DFT results

## bare Cu(111) versus methylated amorphous SiO₂ (a model of SiOCH), with 2.8 Si-CH₃ and 1.4 OH per nm², initial uptake of RuO4 after the inhibitor 1,2,4-triazole (100 Pa; a full layer wherever it stays), precursor supplied at 10 Pa
transition-state theory on rev-vdW-DF2//r2SCAN+rVV10 (no better than guessing on published processes) results
remark: this method missed its lab check on sticking probabilities; first steps on ideal surfaces, not a film's selectivity; one patch of a glass that a learned potential made; the limits are for a further step that takes 1 s or no time; the slab may have a lower form; this approach missed its lab check on selectivity; uptake on Cu(111) is rough; uptake on SiOCH may be too low
lower bound on log10(r_uptake on Cu(111) / r_uptake on SiOCH) at 350 °C: 3.6
upper bound for the uptake rate on Cu(111) relative to that on SiOCH, as log10, at 350 °C: 5.8